Task: estimate the GGA-PBEsol result for Cd4Te3S (space group Cm).
Answer: mean distance from S to its 4 nearest neighbours 2.591 Å and mean distance from Te to its 4 nearest neighbours 2.796 Å